Q: What does r2SCAN give for a ScZr/a-Al2O3 stack (remark: a learned potential made the glass; this method failed a lab check: effective work function on HfO₂)?
A: The effective work function is 3.60 eV.

Task: estimate the r²SCAN+rVV10 result for TiN(100) [Fm-3m] on top of Ag2SiS3(001) [P21/c].
Answer: shortest nearest-neighbor distance across the interface 2.35 Å and interface dipole potential step ΔV -0.827 eV

Q: What does r²SCAN+rVV10 give for Rh(111) [Fm-3m] on top of BAsO4(100) [I-4], coincidence cell 2?
A: The shortest nearest-neighbor distance across the interface is 2.19 Å and the interface dipole potential step ΔV is 0.0789 eV.

Q: What does r²SCAN+rVV10 give for PdSe2(001) [Pbca] on top of MoSe2(0001) [P63/mmc]?
A: The ideal work of separation is 0.351 J/m^2, the shortest nearest-neighbor distance across the interface is 3.37 Å and the interface dipole potential step ΔV is -0.00490 eV.

Task: estimate the r²SCAN+rVV10 with HSE06 band edges result for a film of ZrO2(100) [P42/nmc] on Ca5P3O12F(11-20) [P63/m].
Answer: hole barrier from ZrO2 into Ca5P3O12F 0.0888 eV and electron barrier from Ca5P3O12F into ZrO2 -1.76 eV

Task: estimate the r²SCAN+rVV10 with HSE06 band edges result for a ZrSiS(001) [P4/nmm]/BN(0001) [P63/mmc] Schottky contact (remark: this method failed a lab check: a barrier's change between two metals on one substrate).
Answer: barrier height ΦBn 3.55 eV and barrier height ΦBp 1.97 eV

Task: estimate the r²SCAN+rVV10 result for TiN(100) [Fm-3m] on top of SrCuAs(10-10) [P63/mmc].
Answer: shortest nearest-neighbor distance across the interface 1.92 Å and interface dipole potential step ΔV -0.622 eV

Q: What does r2SCAN give for ordered CdGeAs0.5P1.5 [C2]?
A: The shear modulus G is 37 GPa and the Young's modulus (Y) is 94 GPa.